When Si: the Si(001) surface with 2 P and 2 H added, structure 543b41 is calculated with PBEsol, the energy change from the start is -2.24 eV.